Task: estimate the spin-polarized r2SCAN+rVV10 on geometries relaxed without spin result for a shorted capacitor of tetragonal (P4mm) BaTiO3 (001) on SrO-ended SrRuO3(001) and under TiN(001) (17 cation planes thick, ending in TiO2, cubic perovskite SrRuO3 and rock-salt TiN strained to fit the film, abrupt single-domain model, polarized away from the top interface, reached by spontaneous reversal from the opposite polarity) (remark: the same calculation in HSE06 missed its lab check; the top electrode is strained by up to 6.1%; sensitive to spin; carriers spilled into the film in r2SCAN+rVV10, so barriers and fields reflect a pinned band edge, not the interface).
Answer: E_C − E_F at the interface that the polarisation points away from 0.00 eV, Schottky barrier for electrons Φ_Bn (P toward the contact) -0.04 eV, E_F − E_V at the interface that the polarisation points away from 2.22 eV and φ_Bp at the interface where P points from the film into the electrode 2.26 eV

Task: estimate the TASK on r2SCAN+rVV10 geometries result for a shorted capacitor of monoclinic (P21/c) HfO2 (001) between O-ended IrO2(100) electrodes (8 cation planes thick, clamped to the polar phase's lattice, twofold axis a along the polar phase's long axis, rutile IrO2 strained to fit the film, abrupt single-domain model) (remark: the same calculation in HSE06 missed its lab check; the electrode is strained by up to 5.1%; an electrode reconstructed).
Answer: electron barrier height averaged over both interfaces 3.37 eV and valence band offset to the electrode Fermi level, averaged over both interfaces 2.11 eV

Task: estimate the PBEsol on r2SCAN+rVV10 geometries result for a Pca2_1 Hf0.5Zr0.5O2(001) ferroelectric capacitor with TiC(110) top and bottom electrodes in short circuit (8 cation planes thick, ordered alloy, rock-salt TiC strained to fit the film, single domain, polarization counted from cubic fluorite) (remark: the same calculation in HSE06 missed its lab check; an electrode reconstructed; an interface reacted).
Answer: E_C − E_F at the interface that the polarisation points away from 1.60 eV, Schottky barrier for electrons Φ_Bn (P toward the contact) 1.09 eV, E_F − E_V at the interface that the polarisation points away from 2.44 eV and φ_Bp at the interface where P points from the film into the electrode 2.95 eV

Task: estimate the PBEsol with a finer k-mesh on r2SCAN+rVV10 geometries result for ferroelectric t-BaTiO3(001) (P4mm) between (001)-oriented platinum plates with no voltage across them (17 cation planes thick, ending in TiO2, fcc Pt strained to fit the film, abrupt single-domain model, with Hf in place of all the outermost cations at its top interface, polarized toward the top interface) (remark: the same calculation in HSE06 missed its lab check; a band edge may be pinned at the Fermi level).
Answer: E_C − E_F at the interface that the polarisation points away from 0.24 eV, Schottky barrier for electrons Φ_Bn (P toward the contact) 0.44 eV, E_F − E_V at the interface that the polarisation points away from 1.59 eV and φ_Bp at the interface where P points from the film into the electrode 1.39 eV

Task: estimate the r2SCAN+rVV10 result for a wurtzite-type Al0.67Sc0.33N(0001) capacitor with Ti-terminated TiN(111) electrodes at zero bias (8 cation planes thick, ordered alloy with zigzag chains of the rarer cation, rock-salt TiN strained to fit the film, single domain, with 1/3 F added for each outermost cation at its top interface, polarized toward the top interface) (remark: the same calculation in HSE06 missed its lab check; the electrode is strained by up to 5.6%).
Answer: E_C − E_F at the interface that the polarisation points away from 0.58 eV, Schottky barrier for electrons Φ_Bn (P toward the contact) 1.28 eV, E_F − E_V at the interface that the polarisation points away from 2.73 eV and φ_Bp at the interface where P points from the film into the electrode 2.03 eV

Task: estimate the RPBE on r2SCAN+rVV10 geometries result for a shorted capacitor of polar (Pca21) HfO2 (111) between Ag(111) electrodes (6 cation planes thick, fcc Ag strained to fit the film, abrupt single-domain model, polarization counted from cubic fluorite) (remark: the same calculation in HSE06 missed its lab check; the electrode is strained by up to 7.0%; an electrode reconstructed).
Answer: E_C − E_F at the interface that the polarisation points away from 1.79 eV, Schottky barrier for electrons Φ_Bn (P toward the contact) 1.21 eV, E_F − E_V at the interface that the polarisation points away from 2.74 eV and φ_Bp at the interface where P points from the film into the electrode 3.32 eV

Q: What does PBEsol with a finer k-mesh on r2SCAN+rVV10 geometries give for a polar Pca2_1 Hf0.5Zr0.5O2(001) slab between the (110) faces of two tungsten electrodes shorted together (8 cation planes thick, ordered alloy, bcc W strained to fit the film, single domain, polarization counted from cubic fluorite, with Sn in place of all the outermost cations at its top interface, polarized away from the top interface) (remark: the same calculation in HSE06 missed its lab check; an interface reacted)?
A: The E_C − E_F at the interface that the polarisation points away from is 2.07 eV, the Schottky barrier for electrons Φ_Bn (P toward the contact) is 1.83 eV, the E_F − E_V at the interface that the polarisation points away from is 1.98 eV and the φ_Bp at the interface where P points from the film into the electrode is 2.22 eV.

Q: What does HSE06 band edges on the r2SCAN+rVV10 line-up give for a shorted capacitor of polar (Pca21) Hf0.5Zr0.5O2 (111) between Ir(111) electrodes (6 cation planes thick, ordered alloy, fcc Ir strained to fit the film, abrupt single-domain model, polarization counted from cubic fluorite, with 1/2 H added for each outermost cation at its top interface, polarized away from the top interface) (remark: this method missed its lab check)?
A: The E_C − E_F at the interface that the polarisation points away from is 2.63 eV, the Schottky barrier for electrons Φ_Bn (P toward the contact) is 2.71 eV, the E_F − E_V at the interface that the polarisation points away from is 3.10 eV and the φ_Bp at the interface where P points from the film into the electrode is 3.02 eV.

Task: estimate the spin-polarized r2SCAN+rVV10 on geometries relaxed without spin result for a shorted metal-ferroelectric-metal structure of Pca2_1 Hf0.5Zr0.5O2(001) with Ti-terminated TiN(111) as top and bottom electrodes (8 cation planes thick, ordered alloy, rock-salt TiN strained to fit the film, abrupt single-domain model, polarization counted from cubic fluorite, with 1 O removed for each outermost cation at its top interface, polarized toward the top interface) (remark: the same calculation in HSE06 missed its lab check; a band edge is near the Fermi level in r2SCAN+rVV10, so carriers may spill into the film; electrons in the film probably pin an interface's barrier).
Answer: Schottky barrier for electrons Φ_Bn (P toward the contact) 0.13 eV

Task: estimate the RPBE on r2SCAN+rVV10 geometries result for a slab of Pca2_1 Hf0.5Zr0.5O2(111) in contact on both sides with the (111) surface of short-circuited rhodium electrodes (6 cation planes thick, ordered alloy, fcc Rh strained to fit the film, abrupt single-domain model, polarization counted from cubic fluorite, with 1/2 O added for each outermost cation at its top interface, polarized away from the top interface) (remark: the same calculation in HSE06 missed its lab check).
Answer: E_C − E_F at the interface that the polarisation points away from 2.37 eV, Schottky barrier for electrons Φ_Bn (P toward the contact) 2.00 eV, E_F − E_V at the interface that the polarisation points away from 1.74 eV and φ_Bp at the interface where P points from the film into the electrode 2.11 eV

Q: What does PBEsol on r2SCAN+rVV10 geometries give for a wurtzite-type ZnO(0001) capacitor with C-terminated TiC(111) electrodes at zero bias (8 cation planes thick, rock-salt TiC strained to fit the film, abrupt single-domain model) (remark: the same calculation in HSE06 missed its lab check; the electrode is strained by up to 5.7%; an electrode reconstructed; sensitive to the k-mesh; a band edge is near the Fermi level in r2SCAN+rVV10, so carriers may spill into the film)?
A: The E_C − E_F at the interface that the polarisation points away from is -1.32 eV, the Schottky barrier for electrons Φ_Bn (P toward the contact) is -0.52 eV, the E_F − E_V at the interface that the polarisation points away from is 2.03 eV and the φ_Bp at the interface where P points from the film into the electrode is 1.23 eV.

Task: estimate the PBEsol with a finer k-mesh on r2SCAN+rVV10 geometries result for a shorted capacitor of tetragonal (P4mm) PbTiO3 (001) between Rh(001) electrodes (16 cation planes thick, ending in TiO2 below and PbO above, fcc Rh strained to fit the film, abrupt single-domain model, polarized toward the top interface) (remark: the same calculation in HSE06 missed its lab check).
Answer: E_C − E_F at the interface that the polarisation points away from 0.72 eV, Schottky barrier for electrons Φ_Bn (P toward the contact) 0.73 eV, E_F − E_V at the interface that the polarisation points away from 0.97 eV and φ_Bp at the interface where P points from the film into the electrode 0.96 eV